{"formula": "TiNb3", "sg": "Fm-3m", "case": "on the lattice of TiW3", "xc": "revTPSS", "density of states within about 0.2 eV of the Fermi energy [states/eV per atom]": 1.640, "⟨vF⟩ [10⁵ m/s]": 4.434}
{"formula": "PdAg", "sg": "Pmmn", "xc": "AM05", "density of states within about 0.2 eV of the Fermi energy [states/eV per atom]": 0.578, "⟨vF⟩ [10⁵ m/s]": 4.227}
{"formula": "LaRu2Ga2C", "sg": "P4/mmm", "xc": "r²SCAN", "density of states within about 0.2 eV of the Fermi energy [states/eV per atom]": 0.550}
{"formula": "NbPdGe", "sg": "P6_3mc", "case": "lattice parameters set to HfPdGe values", "xc": "MVS", "density of states within about 0.2 eV of the Fermi energy [states/eV per atom]": 0.946}